First-principles data

PET-OMAD-S (machine-learned potential) gives Zr2TiPdSi4 in Pm (-2.4% biaxial strain in the (010) plane) a volume of 15.6 Å³ per atom.

PET-MAD-S 1.6 (machine-learned potential) predicts that MoAl<sub>2</sub>B<sub>2</sub> in Imm2 has a volume of 12.3 Å³ per atom.